DFT results

According to RPBE//r2SCAN+rVV10, the ligand transfer F* + TiCl4 → Cl* + TiFCl3, which hands Cl to the added Zr atom (originally bonded to 6 F; already with 2 Cl in place of as many F) on β-ZrF4(100) with one added ZrF4 unit (1.54 nm² cell) (remark: r2SCAN+rVV10 missed its lab check on barriers; no saddle was found; other bonds change too) has an activation barrier (from the adsorbed state) of -0.80 eV and an overall barrier (largest rise from any state to a later one, desorption included) of 1.05 eV.
At the r2SCAN level, a cadmium–cadmium defect pair (Cd_Ga–Cd_Ga) in wurtzite gallium nitride (μ_tot(q = +1) = 3 μB, μ_tot(q = 0) = 2 μB) (remark: the spin is unsure; one charge would lose its carrier to a band; this method missed its lab check) shows a transition level above valence band (+1/0) of -0.17 eV and a transition level below conduction band (+1/0) of 2.53 eV.
At the rev-vdW-DF2 level, outward migration of oxygen at the Al/Co-terminated (110) surface of CoAl (7 O adatoms per cell (10.3 per nm²), the least tightly bound one going from its lowest-energy absorbed state 2.15–4.3 Å deep to the lowest-energy one up to 2.15 Å deep, the rest staying on the surface) (remark: not checked against measurements; magnetic, but relaxed without spin; not the effective barrier, as the route passes a lower minimum that would trap the atom) shows an energy of the saddle point relative to the starting site (without zero-point energy) of 0.14 eV.
At the HSE06 level, a calcium–nitrogen defect pair (Ca_Hf–N_O) in m-hafnia (charge +1, spin 1, on the O site with 3 Hf at a mean 2.08 Å, about C1 symmetry, nucleus: O with 3 Hf at 2.07 to 2.12 Å, 2.55 Å from the atom with the most spin) shows an isotropic ¹⁷O hyperfine coupling a of -8.92 MHz, an axial ¹⁷O hyperfine coupling b (A∥ = a + 2b) of -5.15 MHz, a quadrupole coupling eQVzz/h of ¹⁷O of -1.06 MHz, a field-gradient asymmetry η of 0.14, a net spin on the atom (in its Voronoi cell) of 0.058 electrons and a net s spin on the atom (in its PAW sphere) of 0.002 electrons.